- L12 Fe3Ga (Pm-3m), -2.4% uniaxial strain along [001], other dimensions held: DFT (PBE) net magnetization 1.73 Bohr magnetons per atom
- CdSnCuO₃ (#99): PBE+D3(BJ) enthalpy of formation -0.88 eV/atom
- TaNb2P3 (Amm2): SevenNet-l3i5 (machine-learned potential) enthalpy of formation -1.01 eV/atom
- Cd₃HgZn₂S₆ (#8): PET-OMat-S (machine-learned potential) compression modulus 56 GPa
- Ba2Sc4HfZrO12 (Pm): DFT (PBEsol) m_h* (harmonic average over directions) 1.512 m_e
- SnSi₃O₈ (#65), (001) in-plane biaxial strain of -1%: DFT (PBE) longest center-to-vertex distance in the O coordination polyhedron 2.174 Å, ε_⊥ (normal to the (001) plane) 0.587 %
- Cd₂HgF₆ (#164), (0001) in-plane biaxial strain of -3%: DFT (PBEsol) average electron effective mass 0.39 m_e
- Ge₂SSe₃ (#5), (001) in-plane biaxial strain of +1.2%: DFT (PBEsol) average electron effective mass 0.56 m_e
- Se (Pm-3m): DFT-LDA average DOS within approximately ±0.2 eV of the Fermi level 0.512 states/eV per atom, mean Fermi velocity ⟨v_F⟩ 15.74 10⁵ m/s
- Ba₂SrTeO₆ (#148): GW (G0W0@PBE) calculated band gap 5.57 eV
- TiSnS₄ (#82), -3% [001] uniaxial strain: DFT (PBEsol) cell volume per atom 25.1 A^3/atom
- HfTaC₂ (#123), at a pressure of 5 GPa: DFT (PBE) cell volume per atom 11.6 A^3/atom